Calculated properties

Q: What does transition-state theory with Eckart tunneling on r²SCAN-D4//ωB97X-D3(BJ) give for the gas-phase oxidative addition TaHCp2 + NH3 → TaH2(NH2)Cp2 (remark: the same calculation in ωB97M-V missed its lab check on rates; needs a change of spin, so may be far slower; another path, which needs no crossing of spins, may set the rate; may be far slower at low pressure; strong spin-orbit coupling is left out)?
A: The log10 of the rate constant in cm³ molecule⁻¹ s⁻¹ (100 °C, singlet path, high-pressure limit) is -16.7, the log10 of the rate constant in cm³ molecule⁻¹ s⁻¹ (200 °C, singlet path, high-pressure limit) is -16.2, the log10 of the rate constant in cm³ molecule⁻¹ s⁻¹ (300 °C, singlet path, high-pressure limit) is -15.7 and the log10 of the rate constant in cm³ molecule⁻¹ s⁻¹ (400 °C, singlet path, high-pressure limit) is -15.4.